Computed values

At the the study of a defect (r²SCAN+rVV10, against HSE06's band edges) level, a chlorine-for-sulfur substitution in Cd3Te2S (P3m1, No. 156) shows a defect formation enthalpy at mid-gap EF under the growth conditions most favourable to the defect of -0.03 eV and a ΔHf of the defect at EF = E_VBM + Eg/2 on its energetically preferred site, in its most favorable growth limit of -0.03 eV.
At the the study of a defect (r²SCAN, against HSE06's band edges, with one trapped carrier's self-interaction removed) level, a silver-for-gallium substitution in GaAl2P3 (Cc, No. 9) shows a defect formation enthalpy at mid-gap EF under the growth conditions most favourable to the defect of 1.84 eV and a ΔHf of the defect at EF = E_VBM + Eg/2 on its energetically preferred site, in its most favorable growth limit of 1.84 eV.
According to the study of a defect (r²SCAN, against HSE06's band edges, with one trapped carrier's self-interaction removed), a gallium-for-titanium substitution in ordered Ba0.25Sr0.75TiO3 (I4mm, No. 107) has a defect formation enthalpy at mid-gap EF under the growth conditions most favourable to the defect of 0.05 eV.
According to the study of a defect (r²SCAN+rVV10, against HSE06's band edges, with one trapped carrier's self-interaction removed), a silver-for-antimony substitution in ordered Sb2Se2.625S0.375 (P-1, No. 2) has a defect formation enthalpy at mid-gap EF under the growth conditions most favourable to the defect of 0.49 eV.
At the the study of a defect (r²SCAN, against HSE06's band edges) level, Sb on Hf's site in Ba4HfO6 (R-3c) shows a defect formation enthalpy at mid-gap EF under the growth conditions most favourable to the defect of -0.79 eV.
At the the study of a defect (r²SCAN+rVV10, against HSE06's band edges) level, Cs on Sr's site in Sr4Bi2O (I4mm) shows a defect formation enthalpy at mid-gap EF under the growth conditions most favourable to the defect of 0.36 eV.
According to the study of a defect (r²SCAN, against HSE06's band edges), interstitial sodium in N-niobium pentoxide (C2/m, No. 12) has a defect formation enthalpy at mid-gap EF under the growth conditions most favourable to the defect of -1.49 eV and a sodium interstitial defect formation energy relative to the pure element, with the Fermi level at midgap of -3.86 eV.
According to the study of a defect (r²SCAN+rVV10, against HSE06's band edges), interstitial fluorine in PbSnTe2 (R-3m, No. 166) has a defect formation enthalpy at mid-gap EF under the growth conditions most favourable to the defect of 0.43 eV and an energy to form the interstitial from its elemental reservoir at a mid-gap Fermi level of -3.01 eV.